Crystal & Space group & System & Method & Remark & Calculated E_gap [eV] & expt. \\
\hline
triclinic C5H10N2O7P2 & P-1, No. 2 & - & r2SCAN+D3(BJ) & - & 5.00 & - \\
orthorhombic Zn2CdTe3 & Cmc2_1, No. 36 & - & RS-DDH & - & 1.90 & - \\
A15 Nb3Pt & Pm-3n & -2% biaxial strain in the (110) plane & HSE12s & - & 0.00 & unstrained Nb3Pt (A15, Pm-3n): band gap 0 eV (a metal, no gap) \\
corundum-type V2O3 & R-3c, No. 167 & applied [0001]–[11-20] shear of +2.25% & PBEsol+DMFT & - & 0.00 & unstrained V2O3 (phase not stated): band gap 0.6 eV (approximate, insulating phase below about 150 K) \\
Ba3ZnTaNbO9 & P3m1 & - & DD-PBE0 & - & 4.97 & - \\
monoclinic InGaAl8As4P6 & Pm, No. 6 & under biaxial strain of +1.5% in the (001) plane, other dimensions fixed & r2SCAN50 & - & 4.30 & - \\
tetragonal SiGe & P-4m2, No. 115 & - & r2SCAN & - & 0.58 & Si0.5Ge0.5 (alloy, amorphous): optical gap 1.45 eV (film, hydrogenated a-Si,Ge:H, about 50 at.% Ge, glow discharge, Tauc plot) \\
tetragonal Ni5InAs & P4/mmm, No. 123 & - & PBEsol & - & 0.00 & - \\
rhombohedral MgZn5Se6 & R32, No. 155 & - & HSE06 & - & 1.61 & - \\
monoclinic Ca2SiTe4 & P2/m, No. 10 & - & HSE06 & - & 0.00 & - \\
tetragonal Pu2SOF2 & P-4m2, No. 115 & P-4m2-ordered, unlike-pair fraction 33% & HSE06 & doubtful & 2.48 & - \\
trigonal SnMo3Se2Te6 & P3m1, No. 156 & - & M06-SX & - & 0.00 & - \\
orthorhombic CaTi2O4 & Cmcm, No. 63 & (001)-plane biaxial strain: -0.5% & r2SCAN & - & 0.00 & - \\
C12H10Cl2HgN2O4 & P-1 & at 1.5 GPa & HSE12 & - & 3.62 & - \\
cubic In4Sn4Bi3Sb & P-43m, No. 215 & - & LDA & - & 0.00 & - \\
orthorhombic Li2HgBr4 & Fmm2, No. 42 & - & HSE06 & - & 3.78 & - \\
hexagonal Hf2InP & P6_3/mmc, No. 194 & (0001)-plane biaxial strain: +1.5% & PBEsol & - & 0.00 & - \\
monoclinic Ga2Sc2Se3Te3 & P2/m, No. 10 & - & HSE06+D3(BJ) & - & 0.00 & - \\
tetragonal ScAg5As & P4/mmm, No. 123 & - & PBEsol & - & 0.00 & - \\
trigonal Ga5AlN2As4 & P3m1, No. 156 & - & SCAN0 & doubtful: the k-mesh, or the interpolation on it, may be too coarse & 0.47 & - \\
RbCd4P2As & R-3m & - & HSE06 & - & 0.53 & - \\
orthorhombic ZnNiO2 & Pmmm, No. 47 & - & LDA+U & - & 2.06 & - \\
ε-Bi2O3 & - & (001)-plane biaxial strain: -2.4% & HSE12 & - & 3.44 & unstrained Bi2O3 (δ): band gap 2.75 eV (indirect) \\
W2CoAg & Pmm2 & at 8 GPa & HSE06 & - & 0.00 & - \\
tetragonal Au7Li & I4/mmm, No. 139 & same cell size and shape as Au7Cu & HSE06 & - & 0.00 & - \\
trigonal Pt2Ni3Pb4 & P3m1, No. 156 & - & r2SCAN-L & - & 0.00 & - \\
HgCd3S3Te & P3m1 & on the lattice of HgMg3S3Te & ωB97X & - & 4.46 & - \\
Sc2CoPb & P4/mmm & - & HSE06 & - & 0.00 & - \\
tetragonal Lu4FeZn3 & P4/mmm, No. 123 & same cell size and shape as Sc4FeZn3 & r2SCAN & - & 0.00 & - \\
orthorhombic Y4AsSb2Se & Imma, No. 74 & Imma-ordered, unlike-pair fraction 46% & HSE06 & - & 0.00 & - \\
tetragonal Co2AlSn & P4/mmm, No. 123 & P4/mmm-ordered, unlike-pair fraction 67% & PBEsol+DMFT & - & 0.00 & - \\
orthorhombic BaZn2Si2O7 & Cmcm, No. 63 & - & PBEsol & - & 3.40 & - \\